Computed values

tetragonal LaNbO4 (lanthanum niobate) [No. 88] (uniaxial strain ε = +1.5% along [001]) was studied in DFT (r2SCAN), where its minimum optical phonon frequency ω_min at the Γ point (imaginary modes negative) equals 84.66 cm^-1, its average high-frequency dielectric constant equals 4.301, its polarization-averaged long-wavelength refractive index equals 2.074 and its birefringence Δn (ne − no) equals -0.047. In the lab, unstrained LaNbO4 (C2/c) shows a refractive index of 2.2 (at 589 nm, greatest principal value).